{"compound": "uncovered (0001) face of ruthenium", "system": "C atom (bonded to 2 H and C, and to 2 Ru of the surface; one of 2 alike) of intact adsorbed C2H4, coverage 0.99 per nm²", "method": "r²SCAN ΔSCF on r²SCAN+rVV10 geometries", "core-level C 1s binding energy (from the Fermi level, calibrated to one measured line) [eV]": 284.29}
{"compound": "(101) surface of α-cristobalite SiO2 with a single-silanol density of 4.9 nm⁻²", "system": "C atom (in C10H23MoN3; bonded to 2 H and N) of the adsorbed product of the step O-Mo(NtBu)2(NMe2)* + O → O-Mo(NtBu)2(NMeCH2)* + OH (earlier: Mo(NtBu)2(NMe2)2 binds at O-H and loses NMe2 as HNMe2), coverage 0.61 per nm²", "method": "PBEsol ΔSCF on r²SCAN+rVV10 geometries", "remark": "its lab check passed, but had no case like this; the product may have lower forms; less sure, as electrons probably drifted into a level that the hole pulls down", "core-level C 1s binding energy (from the vacuum level of the adsorbate-free surface, calibrated to one measured line) [eV]": 290.65}